Computed values

Calculations on Ba<sub>4</sub>HfS<sub>6</sub> (R-3c) (calculated at 600 K) with r²SCAN+rVV10 yield a cubic force at classical thermal amplitudes (% of harmonic) of 25, a 4ph percentage of the scattering rate of heat-carrying modes of 8 and a coherence contribution to lattice thermal conductivity in percent of 23.